[DFT (r2SCAN)] cubic cesium lead trifluoride in #221: bulk modulus B0 = 46 GPa
[DFT (r2SCAN)] NiSiZn in #216: bulk modulus B0 = 142 GPa
[DFT (r2SCAN)] As4Li3Mn4 in #111: formation enthalpy = -0.6 eV atom⁻¹
[r2SCAN+U+rVV10] As8FeO24Pb3 in #10 (remark: the magnetic order is undecided): total magnetic moment per atom = 0.1 μ_B/atom
[r2SCAN+rVV10] FeGeMg in #129: atomic volume = 16 Å³/atom
[HSE06+D3] Br6GeHf in #146: total magnetic moment per atom = 0.0 μ_B/atom
[hybrid DFT (HSE06)] inverse perovskite LiSrH3 in Pm-3m: computed band gap = 2.8 eV
[r2SCAN+rVV10] BaReO3Cl3 in P21: atomic volume = 22 Å³/atom
[r2SCAN+rVV10] NaO8U3 in #189: formation enthalpy = -3.4 eV atom⁻¹
[DFT (r2SCAN)] Ca6Cd2Mg in #71: atomic volume = 35 Å³/atom
[DFT (r2SCAN)] Cl4H2Zn3 in #43: computed band gap = 4.9 eV
[PBEsol+DMFT at 600 K] Co2PtS3 in #131, double counting: following, kelvin: 600: proportion of states on the magnetic ions at the poorer edge of the DMFT band gap, defined as 0 if the gap is absent or set by a broad band = 50 %